{"compound": "GdV₂O₄", "space_group": "Pnma", "method": "HSE06", "calculated band gap Eg [eV]": 1.6}
{"compound": "NiHf₂N₂", "space_group": "I4/mmm", "method": "r2SCAN", "bulk modulus K [GPa]": 258}